When V_O with added F near the a-Al2O3/a-SiO2 interface (2.6 Å into the amorphous Al2O3 from interface 1) is calculated with HISS (remark: one site in one model; includes a wider rearrangement of the stack; the same calculation in HSE06 missed its lab check), the trap energy E_T − E_V for the +1/-1 transition, with respect to the a-Al2O3 valence band is 5.47 eV.